Simulation summary

Q: What does transition-state theory on PBEsol give for a single Rh adatom at a B step (with a triangular microfacet) of Ru(0001) (remark: the same calculation in r2SCAN+rVV10 missed its lab check on barriers)?
A: The per-path rate constant for interlayer hopping down the step at 25 °C is 3800 s⁻¹, the per-path rate constant for interlayer hopping down the step at 100 °C is 210000 s⁻¹, the per-path rate constant for interlayer hopping down the step at 250 °C is 2.1e+07 s⁻¹ and the per-path rate constant for interlayer hopping down the step at 400 °C is 2.6e+08 s⁻¹.

Task: estimate the transition-state theory on PBEsol result for a single Cu adatom at a B step (with a triangular microfacet), with Mn in every second site of its edge, of Cu(111) (remark: the same calculation in r2SCAN+rVV10 missed its lab check on barriers; the added element's arrangement is assumed).
Answer: per-path rate constant for interlayer hopping down the step at 25 °C 190 s⁻¹, per-path rate constant for interlayer hopping down the step at 100 °C 21000 s⁻¹, per-path rate constant for interlayer hopping down the step at 250 °C 4.3e+06 s⁻¹ and per-path rate constant for interlayer hopping down the step at 400 °C 8.2e+07 s⁻¹

Q: What does transition-state theory on r2SCAN+rVV10 give for a single Ir adatom at a close-packed step on Ir(100) (remark: this method missed its lab check on barriers)?
A: The per-path rate constant for interlayer hopping down the step at 25 °C is 1.7e-13 s⁻¹, the per-path rate constant for interlayer hopping down the step at 100 °C is 1.9e-08 s⁻¹, the per-path rate constant for interlayer hopping down the step at 250 °C is 0.011 s⁻¹ and the per-path rate constant for interlayer hopping down the step at 400 °C is 17 s⁻¹.